First-principles data

compound  system  theory  remark  mean O–host bond length d_avg at a site in the third atomic layer [angstrom]  mean O-host bond length, fourth atomic layer [angstrom]
clean GaP(110)  neutral O atom on P's site, 1.25 nm² cell  r2SCAN+rVV10  includes a rearrangement of the surface  1.98  2.00